Computed values

Within r2SCAN, Al with Ni in solid solution (550 K) is found to have an intergranular segregation free energy of -0.634 eV, a minimum segregation energy of -0.988 eV and a ΔV per solute atom of -9.05 Å³.
Al with Tl in solid solution (600 K) was studied in r2SCAN, where its intergranular segregation free energy equals -0.780 eV, its minimum segregation energy equals -1.06 eV and its ΔV per solute atom equals 13.0 Å³.
Cu with Nb in solid solution (800 K) was studied in r2SCAN, where its intergranular segregation free energy equals -0.675 eV, its minimum segregation energy equals -0.826 eV and its ΔV per solute atom equals 8.15 Å³.
Si in Ag at 600 K was studied in r2SCAN, where its intergranular segregation free energy equals -0.512 eV, its minimum segregation energy equals -0.651 eV and its ΔV per solute atom equals -2.76 Å³.
Cu with C in solid solution (900 K) was studied in r2SCAN, where its intergranular segregation free energy equals -0.693 eV, its minimum segregation energy equals -0.960 eV and its ΔV per solute atom equals 9.58 Å³.
Ta in Ni at 900 K was studied in r2SCAN, where its intergranular segregation free energy equals -0.515 eV, its minimum segregation energy equals -0.629 eV and its ΔV per solute atom equals 6.73 Å³.
Re in Cu at 400 K was studied in r2SCAN, where its intergranular segregation free energy equals -0.270 eV, its minimum segregation energy equals -0.362 eV and its ΔV per solute atom equals 4.50 Å³.
Cu with H in solid solution (400 K) was studied in r2SCAN, where its intergranular segregation free energy equals -0.224 eV, its minimum segregation energy equals -0.298 eV and its ΔV per solute atom equals 2.89 Å³.
Al with C in solid solution (550 K) was studied in r2SCAN, where its intergranular segregation free energy equals -0.491 eV, its minimum segregation energy equals -0.771 eV and its ΔV per solute atom equals 6.55 Å³.
Within r2SCAN, Cu with Ag in solid solution (500 K) is found to have an intergranular segregation free energy of -0.379 eV, a minimum segregation energy of -0.613 eV and a ΔV per solute atom of 6.21 Å³.
Cu with Tl in solid solution (550 K) was studied in r2SCAN, where its intergranular segregation free energy equals -0.726 eV, its minimum segregation energy equals -1.13 eV and its ΔV per solute atom equals 12.2 Å³.
Within r2SCAN, Cu with O in solid solution (850 K) is found to have an intergranular segregation free energy of -0.765 eV, a minimum segregation energy of -1.21 eV and a ΔV per solute atom of 11.5 Å³.
Cu with Au in solid solution (700 K) was studied in r2SCAN, where its intergranular segregation free energy equals -0.309 eV, its minimum segregation energy equals -0.631 eV and its ΔV per solute atom equals 7.04 Å³.
Within r2SCAN, Cu with Pb in solid solution (700 K) is found to have an intergranular segregation free energy of -0.864 eV, a minimum segregation energy of -1.33 eV and a ΔV per solute atom of 14.3 Å³.
Within r2SCAN, Cu with Os in solid solution (450 K) is found to have an intergranular segregation free energy of -0.168 eV, a minimum segregation energy of -0.255 eV and a ΔV per solute atom of 3.76 Å³.
Within r2SCAN, Al with Os in solid solution (600 K) is found to have an intergranular segregation free energy of -0.464 eV, a minimum segregation energy of -0.595 eV and a ΔV per solute atom of -7.95 Å³.
Al with La in solid solution (600 K) was studied in r2SCAN, where its intergranular segregation free energy equals -1.76 eV, its minimum segregation energy equals -2.38 eV and its ΔV per solute atom equals 27.0 Å³.
W in Cu at 450 K was studied in r2SCAN, where its intergranular segregation free energy equals -0.372 eV, its minimum segregation energy equals -0.516 eV and its ΔV per solute atom equals 5.81 Å³.
Within r2SCAN, Ni with Cu in solid solution (900 K) is found to have an intergranular segregation free energy of -0.156 eV, a minimum segregation energy of -0.176 eV and a ΔV per solute atom of 0.826 Å³.
Within r2SCAN, Cu with Te in solid solution (650 K) is found to have an intergranular segregation free energy of -0.961 eV, a minimum segregation energy of -1.24 eV and a ΔV per solute atom of 13.4 Å³.
Ca in Ni at 850 K was studied in r2SCAN, where its intergranular segregation free energy equals -1.47 eV, its minimum segregation energy equals -1.68 eV and its ΔV per solute atom equals 11.5 Å³.
Within r2SCAN, Ni with Tl in solid solution (600 K) is found to have an intergranular segregation free energy of -0.943 eV, a minimum segregation energy of -1.35 eV and a ΔV per solute atom of 10.9 Å³.
Within r2SCAN, Al with Co in solid solution (500 K) is found to have an intergranular segregation free energy of -0.701 eV, a minimum segregation energy of -1.09 eV and a ΔV per solute atom of -11.0 Å³.
Within r2SCAN, Al with Mg in solid solution (500 K) is found to have an intergranular segregation free energy of -0.328 eV, a minimum segregation energy of -0.421 eV and a ΔV per solute atom of 5.55 Å³.
Cu with Sn in solid solution (900 K) was studied in r2SCAN, where its intergranular segregation free energy equals -0.571 eV, its minimum segregation energy equals -1.01 eV and its ΔV per solute atom equals 10.6 Å³.
Within r2SCAN, Cu with F in solid solution (750 K) is found to have an intergranular segregation free energy of -0.896 eV, a minimum segregation energy of -1.23 eV and a ΔV per solute atom of 0.606 Å³.
Pd in Cu at 650 K was studied in r2SCAN, where its intergranular segregation free energy equals -0.186 eV, its minimum segregation energy equals -0.374 eV and its ΔV per solute atom equals 4.03 Å³.
Within r2SCAN, Cu with La in solid solution (500 K) is found to have an intergranular segregation free energy of -1.93 eV, a minimum segregation energy of -2.42 eV and a ΔV per solute atom of 22.4 Å³.
Within r2SCAN, Ca in Cu at 750 K is found to have an intergranular segregation free energy of -1.31 eV, a minimum segregation energy of -1.51 eV and a ΔV per solute atom of 14.2 Å³.
Cu with Cd in solid solution (750 K) was studied in r2SCAN, where its intergranular segregation free energy equals -0.484 eV, its minimum segregation energy equals -0.812 eV and its ΔV per solute atom equals 8.48 Å³.
Ag with N in solid solution (450 K) was studied in r2SCAN, where its intergranular segregation free energy equals -0.309 eV, its minimum segregation energy equals -0.578 eV and its ΔV per solute atom equals 11.4 Å³.
Within r2SCAN, Al with Bi in solid solution (750 K) is found to have an intergranular segregation free energy of -1.05 eV, a minimum segregation energy of -1.46 eV and a ΔV per solute atom of 19.3 Å³.